{"formula": "a-InGaZnO4 dosed with 6.0 HCl per nm², starting from the bare surface", "case": "recoil ejection of Cl from the surface, 1.16 nm² slab at 0 K, Cl launched at 5.093 eV along the outward normal from 0.59 Å below the top atom, 1 bond to substrate Zn, single run", "xc": "r2SCAN molecular dynamics", "remark": "a learned potential made the glass", "atomic-sphere magnetic moment of the Cl at t = 10.3 fs [μ_B]": 0.00, "atomic-sphere magnetic moment of the Cl at t = 20.8 fs [μ_B]": 0.00, "atomic-sphere magnetic moment of the Cl at t = 32.8 fs [μ_B]": 0.00, "atomic-sphere magnetic moment of the Cl at t = 46.3 fs [μ_B]": 0.00, "atomic-sphere magnetic moment of the Cl at t = 62.8 fs [μ_B]": 0.00, "atomic-sphere magnetic moment of the Cl at t = 80.8 fs [μ_B]": 0.24}